1. gas-phase dissociation LaCl3(NMe3) → LaCl2(NMe3) + Cl: PBE0-D3(BJ)//ωB97X-D3(BJ) (remark: not checked against measurements) energy required to break the bond at T = 0 K 5.58 eV
2. gas-phase dissociation Co(CO)(NO)(PMe3) → Co(CO)(NO) + PMe3: B2GP-PLYP-D3(BJ)//ωB97X-D3(BJ) (remark: not checked against measurements) energy required to break the bond at T = 0 K 1.78 eV
3. MoCl5 + Cl channel of gas-phase MoCl6 dissociation: CCSD(T)//ωB97X-D3(BJ) (remark: not checked against measurements; some of this molecule's thresholds have a large triples correction) energy required to break the bond at T = 0 K 1.27 eV
4. the gas-phase dissociation Fe(CO)4(N2) → Fe(CO)4 + N2: B2GP-PLYP-D3(BJ)//ωB97X-D3(BJ) (remark: not checked against measurements; the double hybrid and the other functionals disagree; a ground state's spin is unsure; spin-contaminated) energy required to break the bond at T = 0 K 1.94 eV